{"formula": "amorphous Si3N4 with 4.3 NH2 and 4.3 NH per nm²", "case": "etch step (*N)2(*NH)SiF + H2O(g) → (*N)2SiF(OH)···*NH2 (H2O adding across the Si-N back bond (to *NH)), at the Si that starts bonded to F at 1.61, N at 1.70, N at 1.78 and N at 1.82 Å, 1.16 nm² cell", "xc": "r2SCAN+rVV10", "remark": "one patch of a glass that a learned potential made; one site of one small amorphous model; the surface is metastable, as it has a lower form", "Hirshfeld charge of the reacting N atom (at the transition state) [e]": -0.27, "Hirshfeld charge of the reacting O atom (at the transition state) [e]": -0.26, "Hirshfeld charge of the reacting H atom (at the transition state) [e]": 0.10}